- AgCuAl [P-6m2]: r²SCAN-L atomic volume 14.8 A^3/atom
- PbGeP2 [I-42d]: HSEsol atomic volume 22.9 A^3/atom
- tetragonal Nb2MoNi [P4/mmm, #123]: AM05 atomic volume 15.3 A^3/atom
- orthorhombic Mo2Pb3Sb [Fmm2, #42]: SOGGA11 atomic volume 22.4 A^3/atom